Computed values

r²SCAN+rVV10 run on fcc Pt (100)/tetragonal ZnGa₂Te₄ (100) stack (remark: this method failed a lab check: work of separation) finished: ideal work of separation = 2.61 J/m²
r²SCAN+rVV10 run on Fm-3m TiN(100) on P63/mmc BN(0001) finished: minimum atom–atom distance between film and substrate = 3.30 Å, interface dipole = 0.391 eV
r²SCAN+rVV10 run on fcc Ag (100)/orthorhombic TlF₃ (010) stack finished: minimum atom–atom distance between film and substrate = 2.28 Å, interface dipole = -2.68 eV
a fit to the RPA's screening (on r²SCAN's bands) run on delafossite copper gallium oxide in R3̄m finished: range-separation parameter of the model dielectric function = 1.41 Å⁻¹
GGA-PBEsol run on YTi₂Rh₂ in I4/mmm finished: volume = 16.6 Å3/atom
r²SCAN+rVV10 run on F-43m ZnS(110) on I4/mmm Bi2O2Se(101), fit 2 finished: ideal work of separation = 0.376 J/m², minimum atom–atom distance between film and substrate = 1.95 Å, interface dipole = 1.49 eV
HSE06 + spin-orbit coupling run on In₀.₈₁₂₅Ga₀.₁₈₇₅As–In₀.₁₂₅Al₀.₈₇₅As₀.₆₂₅Sb₀.₃₇₅ heterointerface, (001) orientation, at the in-plane lattice constant of InP finished: conduction band lineup (second layer measured from the first layer) = 1.06 eV, valence band lineup (first layer measured from the second layer) = 0.106 eV, calculated band gap of the first layer = 0.421 eV, calculated band gap of the second layer = 1.59 eV
r²SCAN+rVV10 run on P63/mmc Ti(10-10) on Pm-3m BaSnO3(100) finished: minimum atom–atom distance between film and substrate = 1.87 Å
r²SCAN+rVV10 with HSE06 band edges run on cubic InP (110) on top of orthorhombic Sr₂Ta₂O₇ (010) finished: valence band lineup (film measured from the substrate) = 3.33 eV, conduction band lineup (film measured from the substrate) = 0.351 eV
r²SCAN+rVV10 run on TiTaC in Imma, partner: MgO(001) finished: r2SCAN+rVV10 work of adhesion to MgO(001) = 2.24 J/m², W_ad/W_coh with MgO(001) (r²SCAN+rVV10) = 0.44, specific interfacial energy σ with the (001) face of MgO calculated using r2SCAN+rVV10 = 1.54 J/m²
r²SCAN+rVV10 with HSE06 band edges run on Fm-3m BaF2(110) on F-43m GaN(110) finished: valence band lineup (film measured from the substrate) = -4.86 eV, conduction band lineup (film measured from the substrate) = 0.974 eV
r²SCAN+rVV10 run on P63/mmc Hf(10-11) on R-3m CuAlO2(11-20) finished: minimum atom–atom distance between film and substrate = 2.00 Å, interface dipole = 0.431 eV
r²SCAN run on Zr₃P(510) in P4₂/n finished: vacuum work function = 3.40 eV
r²SCAN+rVV10 run on rutile RuO₂ (100)/antifluorite Na₂Te (111) stack, lattice match 2 (remark: this method failed a lab check: work of separation) finished: ideal work of separation = 0.690 J/m²
r²SCAN+rVV10 run on rock-salt TbN (100)/orthorhombic Rb₂PtS₂ (001) stack finished: ideal work of separation = 0.410 J/m², minimum atom–atom distance between film and substrate = 2.83 Å, interface dipole = 2.18 eV
r²SCAN+rVV10 run on Fm-3m NaCl(100) on Fddd BaAu2P4(111), fit 2 finished: ideal work of separation = 0.456 J/m², minimum atom–atom distance between film and substrate = 2.48 Å, interface dipole = -0.955 eV
r²SCAN+rVV10 with HSE06 band edges run on ZrSeS/PtSSe van der Waals heterostructure (remark: this method failed a lab check: barrier for holes) finished: valence band lineup (bottom layer measured from the top layer) = 0.206 eV
r²SCAN+rVV10 with HSE06 band edges run on orthorhombic Pd₂B (101) deposited on cubic ZnGa₂O₄ (111) (remark: this method failed a lab check: a barrier's change between two metals on one substrate) finished: φ_Bn = 1.96 eV, φ_Bp = 2.46 eV
r²SCAN+rVV10 run on Pmmn Cu3Al(100) on R-3m B6O(10-11) (remark: this method failed a lab check: work of separation) finished: ideal work of separation = 3.16 J/m²
r²SCAN+rVV10 with HSE06 band edges run on cubic RbCl (100) on top of cubic BAs (110) finished: valence band lineup (film measured from the substrate) = -1.86 eV, conduction band lineup (film measured from the substrate) = 2.68 eV
r²SCAN+rVV10 run on TiN (001) coating on thortveitite-structured Y₂Si₂O₇ (110) (remark: this method failed a lab check: a work of adhesion's change between two substrates) finished: equilibrium contact angle = 111 deg
r²SCAN+rVV10 with HSE06 band edges run on cubic ZnS (111)A on top of trigonal SnSe₂ (0001) finished: valence band lineup (film measured from the substrate) = 0.629 eV, conduction band lineup (film measured from the substrate) = 2.76 eV
r²SCAN+rVV10 run on cubic KZnF₃ (110)/cubic InP (110) stack finished: ideal work of separation = 0.876 J/m², minimum atom–atom distance between film and substrate = 2.21 Å, interface dipole = 0.202 eV
r²SCAN+rVV10 run on cubic LaZn (100)/orthorhombic SrGd₂O₄ (001) stack (remark: this method failed a lab check: work of separation) finished: ideal work of separation = 1.21 J/m²
r²SCAN+rVV10 with HSE06 band edges run on orthorhombic Te₂SO₇ (010) on top of cubic CdTe (100) finished: valence band lineup (film measured from the substrate) = -4.24 eV, conduction band lineup (film measured from the substrate) = -0.709 eV
HSE06 with r²SCAN's spin-orbit shift run on CdI₂/SnSe₂ van der Waals heterostructure finished: calculated band gap of the bottom layer = 1.45 eV, calculated band gap of the top layer = 3.12 eV
r²SCAN run on PdHf₃O₈ in P2 finished: theoretical density = 9.00 g cm⁻³, ΔE vs. competing phases = 72 meV per atom, crystal binding energy relative to isolated atoms = 6.72 eV atom⁻¹
r²SCAN run on ZrTaB4 in P6/mmm, (11-24) surface finished: vacuum work function = 4.00 eV
r²SCAN+rVV10 run on Ba₃Cd₂As₂F₄ in I4/mmm finished: bulk modulus = 55 GPa
r²SCAN run on Y2Ti2Cu2O in I4/mmm finished: volume = 17.1 Å3/atom
r²SCAN+rVV10 with HSE06 band edges run on orthorhombic Ta₃N₅ (001) on top of rhombohedral GeTe (112̄0) finished: valence band lineup (film measured from the substrate) = -1.99 eV, conduction band lineup (film measured from the substrate) = -0.464 eV
r²SCAN+rVV10 run on hexagonal Ru (101̄1)/orthorhombic InOF (101) stack (remark: this method failed a lab check: work of separation) finished: ideal work of separation = 1.67 J/m²